WC predicts that BeZnS2 in #115 (-1.5% axial strain in the [001] direction) has a calculated minimum vertical band gap of 3.042 eV. MVS predicts that LaHgSi in P63/mmc has a N(E) within ~0.2 eV of EF of 0.676 states/eV per atom. LDA predicts that Sb2Se2Te in #166 (-3% axial strain in the [11-20] direction) has a ΔE vs. the undeformed cell of 5.063 meV/atom and a stress along the uniaxial loading direction (positive for tension) of -1.988 GPa. rev-vdW-DF2 gives SrIn5 in #191 a N(E) within ~0.2 eV of EF of 0.472 states/eV per atom. evGW0@r2SCAN predicts that K2Na2HfTe4 in C222 has a calculated band gap of 3.80 eV. r2SCAN gives ordered Ba0.5Sr0.25Ca0.25O in #10 an ε(0) of 37.7. HSE06 predicts that BaMn2SbAs in #107 (remark: not the ground state; doubtful: it relaxed to a cell whose proportions differ from the given one's by over 8%) has a N(E) within ~0.2 eV of EF of 0.134 states/eV per atom, a spin polarization near EF of -9.77 %, a GH of 18.31 GPa, a polycrystalline Young's modulus (Hill) of 47.49 GPa, an elastic tensor component C11 of 90.07 GPa and an elastic tensor component C12 of 15.10 GPa. PBEsol gives ordered Cs1.5Rb0.5AuAs in #6 a cell volume per atom of 34.3 Å^3/atom.